First-principles data

r²SCAN+rVV10 gives N2 adsorbed on bare Ni(111) (coverage 1.20 per nm², intact) an E_def(surface) of 0.10 eV, an adsorbate deformation energy of 0.02 eV, a ΔE_int of the deformed adsorbate and slab of -0.69 eV, an E_c^nl contribution to E_ads of -0.15 eV, a ΔE_ZPE on adsorption of 0.05 eV and a maximum adsorbate vibrational wavenumber (harmonic approximation) of 2237 1/cm. DLPNO-CCSD(T)/CBS//B3LYP-D4 plus ωB97M-V/SMD solvation gives Ga–P bond oxidation in Ga(OH)2(H2O)-PH2 (GaP cluster model) by aqueous H2O2 (1 further explicit water, etchant at 1 mol/L, multistep oxidation) (remark: this method missed its lab check; includes the metal's uptake of water; the metal may hold too few waters) a Gibbs free energy of the product complex relative to the separated reactants at 25 °C of -356.7 kJ mol⁻¹. DFT-r2SCAN predicts that an O atom (bonded to 1 In, 1 Ga and 1 Zn; 3.35 Å from the defect) at an O vacancy (charge 0; the missing O was bonded to 1 In, 1 Ga and 2 Zn; nearest metals Ga at 1.6 Å, Zn at 1.7 Å, In at 2.1 Å, Zn at 2.6 Å and Ga at 3.3 Å) in amorphous phase of In-Ga-Zn-O with 1:1:4 cation stoichiometry (remark: such values missed their lab check; a learned potential made the glass) has a ¹⁷O QCC (C_Q) of 4.93 MHz and an EFG asymmetry parameter η of 0.44. PBEsol on r²SCAN geometries predicts that an extra Ag atom in amorphous In2O3 (mean over cells' lowest sites) (remark: not checked against measurements; a learned potential made the glass) has an E(+/2+) - E_VBM of 0.34 eV. DFT-PBEsol gives the band of the O-H stretch of weakly hydrogen-bonded OH bonded to Si (3 modes per cell) at the reacting site after the step O-MoCl4* + BEt3 → O-MoEtCl3* + BEt2Cl (earlier: MoCl5 binds at O-H and loses Cl as HCl) on low-cristobalite SiO2(101) (single-silanol coverage: 4.9 nm⁻²) (1.6 nm² cell) (remark: the product may have lower forms) an average length of the bonds undergoing the stretching vibration of 0.981 Å. rev-vdW-DF2 predicts that F loss from MoF6* to give MoF5* and F* on the Si-terminated (110) facet of Mo3Si already carrying 5.2 I adatoms per nm² (1.35 nm² cell) (remark: this method missed its lab check on clean surfaces' barriers) has an activation energy from the adsorbed reactant of 0.41 eV. RPBE//r²SCAN+rVV10 gives the removal of one surface atom as H2O(g) on fluorinated bixbyite Y2O3(111), with 3.1 bridging F per nm², after adsorbing 3.1 HF per nm² (1.94 nm² cell) (remark: not checked against measurements; a rebuilt layer, which a real surface needn't reach; an upper bound) a removal energy of the most easily removed site found, with surface species providing any ligands of 0.95 eV. CCSD(T) with measured sublimation enthalpies gives the reaction Rh(EtCp)(chd)(g) + 69/4 O2(g) → Rh(s) + 13 CO2(g) + 17/2 H2O(g) (chd: 1,3-cyclohexadiene) a reaction enthalpy at 298 K of -75.81 eV.